{"formula": "Hf4TiC5", "sg": "Immm", "case": "+1.6% biaxial strain in the (100) plane", "xc": "r²SCAN", "volume [Å³/atom]": 12.3}
{"formula": "monoclinic Co₂Pt₂PdNi", "sg": "C2/m, no. 12", "case": "under biaxial strain of +0.5% in the (001) plane", "xc": "BLYP", "net moment [μB/atom]": 0.92}
{"formula": "rock-salt CaO", "sg": "Fm3̄m, no. 225", "xc": "DFT-LDA", "hole mass (harmonic mean over directions) [m_e]": 0.828}
{"formula": "monoclinic Al₃B₅As₈", "sg": "Pm, no. 6", "case": "under 1.5 GPa pressure", "xc": "PBE+D3(BJ)", "volume [Å³/atom]": 15.9}
{"formula": "MgAgAs-type ErNiSb", "case": "under biaxial strain of -2.25% in the (001) plane, other dimensions fixed", "xc": "GGA-PBEsol", "remark": "doubtful", "density of states within about 0.2 eV of the Fermi level [states/eV per atom]": 2.558, "energy relative to the unstrained cell [meV/atom]": 15.79}
{"formula": "WSe₂", "case": "sheet", "xc": "GGA-PBE", "ionization energy [eV]": 5.10}
{"formula": "Mg2GeSiO6", "sg": "Cc", "case": "+2.4% biaxial strain in the (010) plane, other dimensions held", "xc": "WC", "calculated band gap [eV]": 3.07}
{"formula": "orthorhombic PtGe", "case": "under biaxial strain of -1.2% in the (001) plane", "xc": "MACE-MPA-0 (machine-learned potential)", "energy relative to the unstrained cell [meV/atom]": 2.963, "mean in-plane stress, positive in tension [GPa]": -2.400}